DFT results

Crystal, Space group, System, Functional, Remark, Work function [eV], observed
hexagonal PdNiSi, P6̄2m, "(101̄0) surface plane, thickness t = 16.0 Å", DFT (PBE), -, 4.70, -
orthorhombic Hf₂CSi, Imm2, "(1 0 0) surface plane, thickness t = 6.2 Å", DFT (PBEsol), -, 3.91, -
cobalt, -, "(111)-cut slab, thickness ~14 Å, Rh replacing the outermost Co atoms", DFT (PBE), -, 5.19, -
monoclinic ZrVS₂Se₂, Pm, "2D sheet, 2L", vdW-DF2, -, 5.75, -
SnSTe, -, 2D sheet, HSE06 hybrid DFT, doubtful: this k-mesh is coarse for a metal, 5.65, -
InGaSe2, -, "Cd substituting for In in a sheet, 25% Cd", DFT (PBEsol), doubtful, 5.92, -
tetragonal Zr₂Rh, I4/mcm, "(1 0 1) surface plane, thickness t = 4.2 Å", DFT (PBEsol), -, 3.72, -
tetragonal tantalum disilicide, I4/mmm, "(1 0 0) surface plane, thickness t = 9.8 Å", DFT (PBEsol), -, 4.68, TaSi2 (P6222): work function 4.71 eV (298 K)
MgFeClBr₃, -, 2D sheet, DFT (PBEsol), -, 5.19, -
cubic sodium thallide, Fd3̄m, "(0 0 1) surface plane, thickness t = 5.8 Å", DFT (PBE), -, 2.86, -
CrB-type ZrNi, -, "(0 0 1) surface plane, thickness t = 10.2 Å", DFT (PBE), -, 3.86, -
Hf2V2CN3, C2/m, "(010) surface, 7.7 Å film", r2SCAN meta-GGA, -, 3.64, -
orthorhombic MoGeSi, Pnma, "(1 0 0) surface plane, thickness t = 12.4 Å", DFT (PBE), -, 4.90, -
tetragonal ZrAgGe, I4/mmm, "(0 0 1) surface plane, thickness t = 7.2 Å", DFT (PBEsol), -, 3.85, -
C49 titanium disilicide, -, "(1 0 0) surface plane, thickness t = 7.0 Å", DFT-LDA, -, 4.46, TiSi2 (Fddd): work function 3.95 eV
tetragonal TiTaRuCo, P4mm, "(1 1 0) surface plane, thickness t = 6.4 Å", DFT (PBEsol), -, 4.56, -
rhombohedral BaHfO₂, R3m, "(112̄0) surface plane, thickness t = 3.7 Å", DFT-LDA, doubtful, 1.34, -
tetragonal ScGaAl₂P₄, P4/mmm, "(1 1 0) surface plane, thickness t = 12.9 Å", WC, -, 4.60, -
boron phosphide, -, "(110)-cut slab, thickness ~10 Å, Sb replacing the outermost P atoms", DFT (PBEsol), -, 4.05, -
osbornite (titanium nitride), -, "(0 0 1) surface plane, thickness t = 12.6 Å", vdW-DF, -, 2.80, TiN (Fm-3m): work function 3.9 eV (device electrode)
rhombohedral TiRh, R3̄m, "(112̄0) surface plane, thickness t = 5.9 Å", AM05, -, 3.36, -
Ti, -, "(11-20) film, about 9 Å thick, with Nb for the outermost Ti", DFT (PBE), -, 3.71, -
NaBi, -, "(110)-cut slab, t_film ≈ 12 Å, surface ∥ parent {100}_cubic", DFT (PBEsol), -, 3.58, -
hexagonal Mn₂SbBi, P6̄m2, "(112̄0) surface plane, thickness t = 6.3 Å", PW91, -, 4.23, -